Simulation summary

r²SCAN run on rhombohedral MgAl6C3O4 (R3) finished: mass density = 3.02 g/cm³, decomposition energy (negative if stable) = 94 meV per atom, cohesive energy of the solid = 5.75 eV per atom
r²SCAN run on hexagonal dilithium peroxide finished: mass density = 2.39 g/cm³, decomposition energy (negative if stable) = -34 meV per atom, cohesive energy of the solid = 3.74 eV per atom [measured: density = 2.3 g/cm³]
r²SCAN+rVV10 run on triclinic scandium thiophosphate (P-1) finished: mass density = 2.57 g/cm³, decomposition energy (negative if stable) = -49 meV per atom, cohesive energy of the solid = 4.44 eV per atom
r²SCAN run on hexagonal Pt2Si3 (P6_3/mmc) finished: mass density = 9.91 g/cm³, cohesive energy of the solid = 5.61 eV per atom, DOS at the Fermi level = 0.242 per eV per atom
r²SCAN+rVV10 run on brucite Mg(OH)2 (P-3m1) finished: mass density = 2.47 g/cm³, decomposition energy (negative if stable) = -21 meV per atom, cohesive energy of the solid = 4.35 eV per atom [measured: density = 2.39 g/cm³ (brucite, from specific gravity), cohesive energy = 2005.9 kJ/mol (enthalpy of atomisation at 298 K)]
LDA run on Sr3Y2Pd5 (P4/mmm) finished: mass density = 7.33 g/cm³, DOS at the Fermi level = 0.45 per eV per atom
r²SCAN run on tetragonal LaIrGa2Si (I4mm) finished: mass density = 8.50 g/cm³, decomposition energy (negative if stable) = 60 meV per atom, cohesive energy of the solid = 5.08 eV per atom, DOS at the Fermi level = 0.51 per eV per atom
r²SCAN run on rhombohedral Au3P2 (R-3m) finished: mass density = 11.08 g/cm³, decomposition energy (negative if stable) = -2 meV per atom, cohesive energy of the solid = 3.54 eV per atom, DOS at the Fermi level = 0.37 per eV per atom
r²SCAN+rVV10 run on monoclinic Hg2P3Cl (C2/c) finished: mass density = 6.70 g/cm³, decomposition energy (negative if stable) = -44 meV per atom, cohesive energy of the solid = 2.55 eV per atom
r²SCAN run on tetragonal K2SrBr4 (I-42d) finished: mass density = 3.57 g/cm³, decomposition energy (negative if stable) = 19 meV per atom, cohesive energy of the solid = 3.42 eV per atom
vdW-DF3-opt2 run on triclinic Bi(IO3)2Cl (P-1) finished: mass density = 4.80 g/cm³
r²SCAN run on monoclinic CaCeBi2O6 (Cm) finished: mass density = 7.55 g/cm³, cohesive energy of the solid = 5.14 eV per atom
r²SCAN+rVV10 run on alpha-ThC2 (C2/c) finished: mass density = 9.14 g/cm³, decomposition energy (negative if stable) = -66 meV per atom, cohesive energy of the solid = 7.66 eV per atom, DOS at the Fermi level = 0.33 per eV per atom [measured: density = 8.96 g/cm³ (monoclinic), cohesive energy = 7.35 eV per atom (monoclinic, atomization energy from thermochemical data at 298 K)]
GGA-PBEsol run on rhombohedral TlInF6 (R-3) finished: mass density = 5.76 g/cm³
r²SCAN run on rhombohedral In4SnGe3O14 (R-3m) finished: mass density = 7.03 g/cm³, cohesive energy of the solid = 4.75 eV per atom
r²SCAN+rVV10 run on 2H-stannic sulfide finished: mass density = 4.39 g/cm³, decomposition energy (negative if stable) = -86 meV per atom, cohesive energy of the solid = 3.73 eV per atom [measured: density = 4.5 g/cm³ (berndtite, synthetic), cohesive energy = 3.49 eV per atom (heats of formation)]